Computed values

[r2SCAN+rVV10] tetragonal AgIn3As2S2 (space group P-4m2): net spin moment = 0.0 Bohr magnetons per atom
[r²SCAN] La2Ni4GaSi3 (space group P-4m2): net spin moment = 0.0 Bohr magnetons per atom
[r2SCAN+D4] ZnAs2O4 (space group P21/c): net spin moment = 0.0 Bohr magnetons per atom
[r²SCAN] pseudowollastonite-type barium metagermanate: net spin moment = 0.0 Bohr magnetons per atom
[r2SCAN+rVV10] Mg2CdTe3 (space group Cc): net spin moment = 0.0 Bohr magnetons per atom
[r²SCAN] Ta4Fe2N (space group Fd-3m): net spin moment = 0.6 Bohr magnetons per atom
[r²SCAN] orthorhombic Hf4Mn2In5 intermetallic (space group Pbam): net spin moment = 0.5 Bohr magnetons per atom
[r²SCAN] CaMg2Rh (space group Pnma): net spin moment = 0.0 Bohr magnetons per atom